Calculated properties

With r²SCAN, we obtain for Tb7CoI12 (R-3) a formation energy per atom of -1.43 eV atom⁻¹.
With a hydrogen-like model (on r2SCAN's band mass), we obtain for interstitial Cu in Ag2MgGeO4 (I-4) (remark: a hydrogen-like estimate) a donor depth below E_c of 0.05 eV.
Calculations on SrMg9Zn2 (I41/amd) with r²SCAN yield a calculated band-gap energy of 0.00 eV.
With r2SCAN+rVV10, we obtain for the (311) surface of In2Sn5Bi2 (C2/m) a WF of 4.12 eV.
Calculations on a hydrogen interstitial defect (H_i) in Ho3ScO6 (R-3) with the study of a defect (r2SCAN, against HSE06's band edges) yield an energy of formation of the defect with the Fermi energy at the gap centre, in the growth limit that favours it of 1.25 eV.
Calculations on YZr3N (Pmn21) with r²SCAN yield an average volume per atom of 20.9 Å³/atom.
Calculations on TlBiTe2 (R-3m) with r²SCAN yield an average volume per atom of 35.7 Å³/atom.
With the study of a defect in HSE06 (with r2SCAN's lattice and size correction), we obtain for substitutional vanadium on the scandium site in Sc2Ge2O7 (Fd-3m) a depth of the defect donor level from the conduction band edge (HSE06 hybrid functional) of 4.04 eV, a HSE06 acceptor ionisation energy of the defect, measured from the top of the valence band of 3.90 eV and an ionisation energy of the defect's deepest level with respect to the nearer band edge (HSE06) of 1.70 eV.
Calculations on the (01-15) Nb6Zn7 surface (R-3m) with r²SCAN yield a surface energy γ of 2.27 J/m2.
Calculations on a hydrogen interstitial defect (H_i) in Mg2B (P-3m1) with r²SCAN yield a binding energy E_b of one inserted H atom of -0.14 eV, a partial atomic volume of a single added H atom of 2.4 Å³ and a change in total magnetic moment of the cell on adding one H atom of 0.00 μB.
With r²SCAN, we obtain for the (100) SrCu3Ga2 surface (Cmcm) (remark: on the SrCu side of (100), with the saddle 0.12 eV below the gas) an activation barrier E_a for dissociative adsorption of NH3(g) calculated with the r2SCAN functional of 0.00 eV.
Calculations on CdMoN2 (P63mc) with r2SCAN+rVV10 yield a formation energy per atom of -0.25 eV atom⁻¹.
With r²SCAN, we obtain for Pr3Cu4Sn4 (Immm) a mass density of 7.83 g/cc, a signed distance to the hull of all other phases (positive above) of -16 meV per atom and a Fermi-level density of states of 0.21 per eV per atom.
With a search for surface states (r2SCAN+rVV10), we obtain for BaCaTe4 (P4/nbm) (remark: may differ on a face or cut of like energy; a narrow gap among heavy atoms, without spin-orbit coupling) a calculated in-gap extent of unoccupied surface states below the bulk CBM of 0.05 eV, a calculated in-gap extent of occupied surface states above the bulk VBM of 0.00 eV and a calculated total extent of surface states into the band gap of 0.05 eV.
With DD-r2SCANH with spin-orbit coupling, we obtain for BaVN2 (Cmce) a calculated band-gap energy of 0.82 eV.
With r²SCAN, we obtain for Hf4C3 (C2/m) a shear modulus of 145 GPa and an E-modulus of 347 GPa.